Computed values

ordered Sn0.2Si0.8 (space group R-3m, rhombohedral), -1.2% biaxial strain in the (10-10) plane by GFN1-xTB (tight binding) → ΔE vs. the undeformed cell 3.143 meV per atom, mean biaxial stress (tension positive) -1.758 GPa
ordered Hf0.5Zr0.5O2 (space group Pc, monoclinic), -2.4% biaxial strain in the (001) plane by PET-OMAD-S (machine-learned potential) → ΔE vs. the undeformed cell 14.85 meV per atom, mean biaxial stress (tension positive) -8.883 GPa